CGe2Si2 (space group R3m, no. 160) | HISS | volume per atom: 16.6 Å^3/atom
Ti3Ta5C4 (space group Cm, no. 8) | HSE06 (remark: doubtful: the cell and its end members may not have kept one structure) | enthalpy of mixing ΔH_mix from the P-3m1 end members Ti2C and Ta2C: 9.051 meV atom⁻¹
Al2LiY3 (space group P4/mmm, no. 123) | GGA-PBEsol | K_0: 48 GPa
Hf2CCd (space group R3m, no. 160) | vdW-DF3-opt1 | ΔE_f: -0.61 eV/atom